Computed values

With DFT-r2SCAN, we obtain for PdLaSbH [P3m1] a reflectance (450 nm) of 38 %, a reflectance (550 nm) of 35 %, a reflectance (633 nm) of 29 % and a reflectance (650 nm) of 28 %.
With DFT-r2SCAN, we obtain for CuPd7As2 [I4/mmm] a reflectance (450 nm) of 54 %, a reflectance (550 nm) of 51 %, a reflectance (633 nm) of 56 % and a reflectance (650 nm) of 56 %.
Calculations on MgZn2-type Re2Zr with DFT-r2SCAN yield a reflectance (450 nm) of 55 %, a reflectance (550 nm) of 61 %, a reflectance (633 nm) of 67 % and a reflectance (650 nm) of 67 %.
Calculations on Hf3RuN [Cmcm] with DFT-r2SCAN yield a reflectance (450 nm) of 46 %, a reflectance (550 nm) of 49 %, a reflectance (633 nm) of 50 % and a reflectance (650 nm) of 50 %.
With DFT-r2SCAN, we obtain for AgAsSeS [Pm] a reflectance (450 nm) of 36 %, a reflectance (550 nm) of 41 %, a reflectance (633 nm) of 40 % and a reflectance (650 nm) of 40 %.
With DFT-r2SCAN, we obtain for SmAuAl [Pnma] a reflectance (450 nm) of 42 %, a reflectance (550 nm) of 51 %, a reflectance (633 nm) of 56 % and a reflectance (650 nm) of 57 %.
With DFT-r2SCAN, we obtain for MgPd3Ga2 [P4/mmm] a reflectance (450 nm) of 41 %, a reflectance (550 nm) of 46 %, a reflectance (633 nm) of 71 % and a reflectance (650 nm) of 75 %.
With DFT-r2SCAN, we obtain for HfNi3Zn9 [C2/m] a reflectance (450 nm) of 52 %, a reflectance (550 nm) of 54 %, a reflectance (633 nm) of 59 % and a reflectance (650 nm) of 59 %.